First-principles data

Ca₁₁Bi₂O₁₁ (Pmna, no. 53) by rev-vdW-DF2 → net moment 0.00 μB per atom
Sc3Hf6Ir6PdPt2Bi3Sb6 (P3m1) by r2SCAN meta-GGA → net moment 0.00 μB per atom
Ta₆GeSb (Pm-3, no. 200) by r2SCAN meta-GGA → net moment 0.00 μB per atom
KGeB₆ (Cmce, no. 64) by r2SCAN meta-GGA → net moment 0.00 μB per atom
Ga₂Al₆P₆S₃ (Cmc2₁, no. 36) by r2SCANh → net moment 0.00 μB per atom
MgZnNiO₃ (P3m1, no. 156) by r2SCAN meta-GGA (remark: the magnetic order is undecided) → net moment 0.00 μB per atom
YBiTe (I4/mmm, no. 139) by r2SCAN+rVV10 → net moment 0.00 μB per atom
VCrPdAu (I-4m2, no. 119) by r2SCAN meta-GGA → net moment 0.00 μB per atom